First-principles data

1. magnesium cadmium selenide (MgCdSe2) in Pna2_1: HSE06 magnetic moment per atom 0.00 μB/atom
2. Au2HgIn2Sn in R3m: r2SCAN volumetric mass density 10.84 g/cm³, signed distance to the hull of all other phases (positive above) 19 meV/atom, cohesive energy of the solid 2.74 eV atom⁻¹, density of states at the Fermi level 0.33 per eV per atom